Computed values

[ωB97M-V without VV10//ωB97X-D3(BJ)] gaseous Cu(acac)(thf), name: (acetylacetonato)(tetrahydrofuran)copper (remark: not checked against measurements): mean static electronic polarizability ⟨α⟩ = 21.7 Å³
[ωB97M-V without VV10//ωB97X-D3(BJ)] gaseous Ge(NH2)(dmamp), name: amido(1-dimethylamino-2-methyl-2-propoxo)germanium (remark: not checked against measurements): mean static electronic polarizability ⟨α⟩ = 19.3 Å³